First-principles data

Task: estimate the PET-MAD-S 1.6 (machine-learned potential) result for rhombohedral As3F3Ga2In2 (space group R3, #146).
Answer: enthalpy of formation -0.97 eV per atom

Q: What does r2SCAN meta-GGA give for TaNbSe5 (space group I4mm) (remark: doubtful: it includes the strain energy of another functional's geometry)?
A: The enthalpy of formation is -0.35 eV per atom.

Q: What does MACE-MPA-0 (machine-learned potential) give for Sr4ScNbSe8 (space group C2/m)?
A: The enthalpy of formation is -1.53 eV per atom.

Task: estimate the r²SCAN+SOC result for cubic Cs2I6LiSb (space group Fm-3m, #225) (remark: doubtful: it includes the strain energy of another functional's geometry).
Answer: enthalpy of formation -1.29 eV per atom